{"compound": "Mg-Rh-Pt-Sn compound Mg8Rh2Pt3Sn3", "space_group": "Pm-3m", "method": "r2SCAN", "formation energy per atom [eV/atom]": -0.47}
{"compound": "LaAsOSe2", "space_group": "P21/m", "method": "r2SCAN", "crystal density [g/cm³]": 5.45, "energy above the convex hull of competing phases [meV/atom]": 10, "cohesive energy (E_coh) [eV/atom]": 4.71}
{"compound": "Heusler Ni2MnSb", "space_group": "Fm-3m", "method": "r2SCAN+rVV10", "maximum on-site magnetic moment [μB]": 3.84, "magnetic polarization J [T]": 0.93, "spin polarization ratio at the Fermi energy (absolute value) [%]": 20, "ferromagnetic stabilization energy relative to the lowest competing magnetic order [meV per magnetic atom]": 30, "experiment": "saturation moment per atom 0.88 μB (L2_1)"}
{"compound": "BaCa3Si2O8", "space_group": "P-3", "method": "HSE06", "computed bandgap [eV]": 6.61}